Simulation summary

Ir in Fm-3m, No. 225, atomic oxygen adsorbed on the (111) surface, O in a mid-terrace fcc site on unreconstructed vicinal (332), coordinated to 3 terrace Ir, close-packed B-type steps (triangular microfacet), terrace width 12.5 Å, one O per 8.1 Å of step | DFT-PBEsol (remark: converged only to about 0.04 eV) | work function change relative to the clean surface 0.06 eV
Cu in Fm-3m, No. 225, Zn impurity on the (100) surface, Zn embedded in the topmost layer at the base of the step, replacing one Cu, Zn–Zn spacing 7.6 Å along the step, steps running along [011] between 11.4 Å terraces on non-reconstructed vicinal (9 -1 1) | DFT-PBEsol (remark: converged only to about 0.04 eV) | work function change relative to the clean surface -0.01 eV
W in Im-3m, No. 229, Mo impurity on the (110) surface, (5 4 -1) vicinal slab, no reconstruction, steps ∥ [1-11], terraces 11.6 Å across, 1 step-bound Mo adatom/8.2 Å of step | DFT-PBEsol (remark: converged only to about 0.04 eV) | work function change relative to the clean surface -0.17 eV
intermetallic RuAl in Pm-3m, No. 221, atomic oxygen adsorbed on the (110) surface, unreconstructed vicinal (5 4 -1) surface, steps along [1-11], 10.9 Å terraces, one O per 10.3 Å of step, O at the step bonded to 1 step-edge Al, 1 step-edge Ru and 1 terrace Ru | DFT-PBEsol (remark: converged only to about 0.04 eV) | work function change relative to the clean surface 0.15 eV